A neutral interstitial carbon atom in Cu₉Ag (space group Cmmm) (in the copper-rich limit, using a cell of 50 atoms) was studied in HSE06 (remark: doubtful: it includes the strain energy of another functional's geometry), where its defect formation energy equals 3.01 eV.

A neutral H interstitial in In3Ga2Al3N8 (space group Cmm2) (32-atom cell, from the pure elements) was studied in PBEsol, where its defect formation energy equals 1.45 eV.